Computed values

With DFT-LDA, we obtain for Al3Cu [P4/nmm] a mean density of states in a window of roughly ±0.2 eV centred on E_F of 0.328 states/eV per atom.